DFT results

formula	symmetry	theory	result
Y5HfSb6	C2/m	r²SCAN+rVV10	DOS-weighted average of E − E$_F$ over occupied Sb 5p states -2.83 eV
Co2VSe4	C2/m	r2SCAN	Co-3d N(E$_F$) per eV per Co atom 0.42; V-3d N(E$_F$) per eV per V atom 0.78; Se-4p N(E$_F$) per eV per Se atom 0.20
SrCa$_2$Zn$_2$	Cmmm	r2SCAN	d$_{NN}$(Zn–Zn) 2.60 Å; d$_{NN}$(Ca–Zn) 3.14 Å; d$_{NN}$(Sr–Zn) 3.44 Å
Ti$_5$Ir$_3$	P4/mmm	r2SCAN	Ti 3d orbital occupancy per atom 2.9; DOS-weighted average of E − E$_F$ over occupied Ti 3d states -2.24 eV; Ir 5d orbital occupancy per atom 8.0; DOS-weighted average of E − E$_F$ over occupied Ir 5d states -3.97 eV
Ba$_2$OSe	Cmc2$_1$	r²SCAN+rVV10 shifted to the HSE06 gap	n$_∞$ 2.05; high-frequency dielectric constant ε$_∞$ 4.20; refractive index at 589 nm 2.15; long-wavelength Δn 0.043; birefringence (λ = 589 nm) 0.070; V-number 13
SrYIn	Pnma	r²SCAN with spin–orbit coupling	valence-band spin-splitting energy 0.00 meV; VB spin-splitting coefficient α 0.00 eV Å; energy separation of the spin-split conduction bands 0.00 meV; conduction-band spin-splitting coefficient α 0.00 eV Å
SrCa4Mg2	Cmmm	r2SCAN	imaginary part of the interband dielectric function at 0.5 eV 81; imaginary part of the interband dielectric function at 0.75 eV 35; imaginary part of the interband dielectric function at 1 eV 19; imaginary part of the interband dielectric function at 1.25 eV 9.7; imaginary part of the interband dielectric function at 1.5 eV 6.0; imaginary part of the interband dielectric function at 2 eV 3.6
Ca$_2$RhPuO$_6$	P2$_1$/c	r²SCAN+U	energy above hull (E$_{hull}$) 53 meV/atom; ρ$_{calc}$ 6.86 g/cm³